Crystal  Space group  System  experiment  Theory  Remark  Result
KFeSe<sub>2</sub>  C2/c  -  -  PBEsol  doubtful: the gap is so narrow that the bands may be inverted  hole mass (harmonic mean over directions) 0.955 m_e
TiO<sub>2</sub> (titanium dioxide)  P3<sub>2</sub>21  (0001) plane strained biaxially by +0.8%  unstrained TiO2 (anatase, I41/amd): hole mass 0.8 m_e (298 K)  GFN1-xTB (tight binding)  doubtful  hole mass (harmonic mean over directions) 2.612 m_e
Hf2ZrS3Se3  -  sheet, +2% uniaxial strain along a shortest lattice vector, other dimensions held  -  PBEsol  -  hole mass (harmonic mean over directions) 0.199 m_e; energy relative to the unstrained cell 3.475 meV/atom; uniaxial stress, positive in tension 1.466 N/m
W<sub>3</sub>MoO<sub>12</sub>  Pmm2  -  -  PBE  doubtful  hole mass (harmonic mean over directions) 1.697 m_e
Ga<sub>3</sub>AlP<sub>4</sub>  R3m  (0001) plane strained biaxially by -1.2%  -  PBE  -  hole mass (harmonic mean over directions) 0.273 m_e; energy relative to the unstrained cell 3.739 meV/atom; mean in-plane stress, positive in tension -2.312 GPa
cubic PbTiO3  Pm-3m  -  C11 234 GPa (cubic paraelectric, 783 K); PbTiO3 (P4mm): Young's modulus 81 GPa (298 K)  LDA  -  hole mass (harmonic mean over directions) 0.401 m_e; shear modulus (Hill average) 104.8 GPa; Young's modulus (Hill average) 268.7 GPa; elastic constant C11 348.6 GPa; elastic constant C12 134.7 GPa
BaSi<sub>6</sub>N<sub>8</sub>  Imm2  (100) plane strained biaxially by +1%  -  PBE  -  hole mass (harmonic mean over directions) 1.662 m_e; energy relative to the unstrained cell 2.557 meV/atom; mean in-plane stress, positive in tension 3.459 GPa
AlB2N3  R32  -  -  rVV10  -  hole mass (harmonic mean over directions) 0.963 m_e
LaYGeI2  -  sheet  -  PBE  doubtful: the gap is so narrow that the bands may be inverted  hole mass (harmonic mean over directions) 0.478 m_e
Pb<sub>3</sub>Ti<sub>2</sub>SnO<sub>9</sub>  Pm  (001) plane strained biaxially by +2.25%  -  PBEsol  -  hole mass (harmonic mean over directions) 0.621 m_e; energy relative to the unstrained cell 8.264 meV/atom; mean in-plane stress, positive in tension 4.624 GPa
Ge<sub>5</sub>SiN<sub>8</sub>  R-3m  -  -  LDA  -  hole mass (harmonic mean over directions) 0.785 m_e
ordered Mg0.5Cd0.5S0.25Se0.25Te0.5  Pmm2  (001) biaxial strain, ε = +0.5%  -  PBE  -  hole mass (harmonic mean over directions) 0.315 m_e; energy relative to the unstrained cell 0.159 meV/atom; mean in-plane stress, positive in tension 0.206 GPa
Hf<sub>3</sub>N<sub>2</sub>O<sub>3</sub>  Cmcm  ε = +2.25% along [001], all other strain components zero  -  PBE  -  hole mass (harmonic mean over directions) 0.939 m_e; energy relative to the unstrained cell 6.325 meV/atom; uniaxial stress, positive in tension 6.521 GPa
Sr<sub>3</sub>SnTi<sub>2</sub>O<sub>9</sub>  P4/mmm  -  -  PBEsol  doubtful  hole mass (harmonic mean over directions) 1.111 m_e
WMoS2Se2  P-6m2  -  -  PBE  -  hole mass (harmonic mean over directions) 0.727 m_e
In2GaP3  Cm  Cm order  -  WC  -  hole mass (harmonic mean over directions) 0.162 m_e
Cd<sub>2</sub>SSe  R3m  (0001) plane strained biaxially by +1%  -  PBEsol  -  hole mass (harmonic mean over directions) 0.193 m_e; energy relative to the unstrained cell 1.237 meV/atom; mean in-plane stress, positive in tension 0.911 GPa
Pb2HfTiO6  P4mm  -  -  PBEsol  -  hole mass (harmonic mean over directions) 0.511 m_e; elastic constant C11 266.7 GPa; elastic constant C12 92.05 GPa; elastic constant C13 88.60 GPa; elastic constant C33 149.0 GPa
GeZnO<sub>2</sub>  P3m1  -  -  PBE  doubtful  hole mass (harmonic mean over directions) 0.643 m_e
Li<sub>2</sub>AgCl<sub>3</sub>  Immm  (100) plane strained biaxially by +1.6%  -  PBEsol  doubtful  hole mass (harmonic mean over directions) 1.323 m_e
Sn3SiS4Se4  P-3m1  -  -  rev-vdW-DF2  doubtful: the gap is so narrow that the bands may be inverted  hole mass (harmonic mean over directions) 0.517 m_e
Sr<sub>2</sub>BiTaO<sub>6</sub>  Pmm2  -  -  PBE  doubtful  hole mass (harmonic mean over directions) 1.089 m_e
InAlO<sub>3</sub>  R3m  -  -  r2SCAN  doubtful  hole mass (harmonic mean over directions) 1.545 m_e
alpha-quartz germanium dioxide  -  -  -  mBJ  doubtful  hole mass (harmonic mean over directions) 5.210 m_e
Mg<sub>2</sub>CdHgTe<sub>4</sub>  Cm  -  -  RPBE  -  hole mass (harmonic mean over directions) 0.261 m_e
cubic BaZrO3  Pm-3m  -2.4% uniaxial strain along [110], other dimensions held  -  PBEsol  -  hole mass (harmonic mean over directions) 1.152 m_e; energy relative to the unstrained cell 8.393 meV/atom; uniaxial stress, positive in tension -7.447 GPa
Mo<sub>4</sub>S<sub>7</sub>Se  P3m1  under 4 GPa  -  PBE+D3(BJ)  -  hole mass (harmonic mean over directions) 0.764 m_e
NaInO<sub>2</sub> (sodium indate)  R-3m  (0001) plane strained biaxially by +2.4%  -  revPBE+D3  doubtful  hole mass (harmonic mean over directions) 3.323 m_e
YAl<sub>4</sub>N<sub>5</sub>  R-3m  -  -  PBEsol  -  hole mass (harmonic mean over directions) 0.431 m_e
Li2TaNbO6  R-3  +3% biaxial strain in the (0001) plane  -  PBE  -  hole mass (harmonic mean over directions) 1.894 m_e
LaScF<sub>6</sub>  P-3m1  -  -  WC  doubtful  hole mass (harmonic mean over directions) 1.601 m_e
CsCuCl2  Cmcm  -  -  PBE  doubtful  hole mass (harmonic mean over directions) 2.685 m_e